aqueous-phase [CeF(OH)(H2O)6]2+, SAP geometry, singlet spin state | ωB97M-V/SMD//B3LYP-D4 with no outer waters | intrinsic atomic orbital partial charge on cerium: 1.45 e | fluorine ligand partial charge from intrinsic atomic orbital analysis: -0.43 e | average H2O ligand charge (IAO): 0.20 e | sum of IAO atomic charges over the OH ligand: -0.21 e | net atomic charge of the most positive H from IAO population analysis: 0.436 e
aqueous [Ce(O2)(H2O)6]²⁺, distorted dodecahedral, singlet, ligand bound by 2 O; ligand, in any protonation state: peroxide | ωB97M-V/SMD//B3LYP-D4 with no outer waters (remark: a structure keeps a stray imaginary mode) | intrinsic atomic orbital partial charge on cerium: 1.44 e | Σq_IAO over the O2 ligand: -0.64 e | average H2O ligand charge (IAO): 0.20 e | net atomic charge of the most positive H from IAO population analysis: 0.436 e
aqueous [Ce(OH)3(H2O)3], distorted octahedral, doublet | ωB97M-V/SMD//B3LYP-D4 with no outer waters | intrinsic atomic orbital partial charge on cerium: 1.31 e | average H2O ligand charge (IAO): 0.13 e | average intrinsic atomic orbital (IAO) charge per OH ligand: -0.56 e | net atomic charge of the most positive H from IAO population analysis: 0.424 e | spin density condensed to the cerium atom: 1.02
aqueous [Ce(H2O)9]⁴⁺, tricapped trigonal prismatic, singlet | ωB97M-V/SMD//B3LYP-D4 with no outer waters | intrinsic atomic orbital partial charge on cerium: 1.57 e | average H2O ligand charge (IAO): 0.27 e | net atomic charge of the most positive H from IAO population analysis: 0.445 e